First-principles data

Q: What does r2SCAN give for Re at the Σ13 (510)[001] STGB in bcc Mo (one impurity atom per 0.76 nm²) (remark: this method missed its lab check)?
A: The segregation energy from a substitutional site in bulk Mo (negative if bound) (most stable site) is -0.29 eV.